Q: What does r2SCAN give for Al1 Be1 Ga1 Ir5 Zn2 (P4mm)?
A: The incompressibility is 246 GPa.

Task: estimate the r2SCAN result for WMo3Si8 (P4/mmm).
Answer: incompressibility 223 GPa

Q: What does r2SCAN give for Mn3 N1 Ta3 (I41md)?
A: The incompressibility is 168 GPa.

Q: What does r2SCAN give for B6 Cu1 V5 (Amm2)?
A: The incompressibility is 268 GPa.

Q: What does r2SCAN give for C10 Pa4 Y3 (C2/m)?
A: The incompressibility is 153 GPa.

Task: estimate the r2SCAN result for B2 Ti2 W1 (Cmmm).
Answer: incompressibility 235 GPa

Task: estimate the r2SCAN result for Hf9HgPb2 (P4/mmm).
Answer: incompressibility 112 GPa

Q: What does PBEsol give for W4Re (I4/mmm)?
A: The incompressibility is 336 GPa.

Q: What does r2SCAN give for Al1 Ta1 V2 (Fm-3m)?
A: The incompressibility is 153 GPa.

Q: What does r2SCAN give for Ge2 O7 Si2 (C2/c)?
A: The incompressibility is 26 GPa.

Task: estimate the r2SCAN result for Co1 Ti2 W1 (P4/mmm).
Answer: incompressibility 177 GPa

Task: estimate the r2SCAN result for Hf3 Mn1 N4 (Pm-3m).
Answer: incompressibility 260 GPa

Task: estimate the r2SCAN+rVV10 result for N2 V3 (R-3c).
Answer: incompressibility 305 GPa

Task: estimate the r2SCAN result for Bi1 In15 Mg9 N32 Sn7 (Cm).
Answer: incompressibility 134 GPa

Task: estimate the r2SCAN result for alpha-zinc phosphide (P42/nmc).
Answer: incompressibility 74 GPa

Q: What does r2SCAN give for Au1 In1 Nb6 (P4/mmm)?
A: The incompressibility is 165 GPa.

Task: estimate the r2SCAN result for Fe3 Ge1 Mn2 (P63/mmc).
Answer: incompressibility 123 GPa

Task: estimate the r2SCAN+U result for F1 Fe1 O5 Ti2 (I41md).
Answer: incompressibility 171 GPa

Task: estimate the r2SCAN result for ZrNb2AlC2 (Cmcm).
Answer: incompressibility 188 GPa

Q: What does r2SCAN give for Ga1 N3 Ti1 Zn1 (Cc)?
A: The incompressibility is 178 GPa.

Task: estimate the r2SCAN result for B4 Fe3 Mn4 (P-4m2).
Answer: incompressibility 208 GPa

Task: estimate the r2SCAN result for cubic perovskite YRh3B.
Answer: incompressibility 193 GPa

Q: What does r2SCAN give for Nb1 W9 (P4/mmm)?
A: The incompressibility is 303 GPa.

Task: estimate the r2SCAN+rVV10 result for Hg4InGa7O16 (R-3m).
Answer: incompressibility 175 GPa